First-principles data

Task: estimate the hybrid DFT (HSE06) result for copper incorporated on the zinc sublattice next to sulfur incorporated on the oxygen sublattice in B4 zinc oxide (charge +1, spin 1, about Cs symmetry, nucleus: S with 1 Cu at 2.24 Å and 3 Zn at 2.29 Å, part of the defect, 2.24 Å from the atom with the most spin) (remark: the isotropic part lacks core polarization).
Answer: ³³S hfcc a_iso 16.2 MHz and dipolar part T of the ³³S hyperfine tensor (A∥ = A_iso + 2T) 19.9 MHz

Q: What does r2SCAN on HSE06 geometries give for substitutional magnesium next to substitutional sulfur in carbon [Fd-3m] (charge -1, spin 1/2, about Cs symmetry, nucleus: S with 3 C at 1.71 to 1.84 Å and 1 Mg at 2.12 Å, part of the defect and with the most spin) (remark: this charge is never the stable one; probably depends on the cell's size; the isotropic part lacks core polarization)?
A: The ³³S hfcc a_iso is 25.7 MHz and the dipolar part T of the ³³S hyperfine tensor (A∥ = A_iso + 2T) is 21.1 MHz.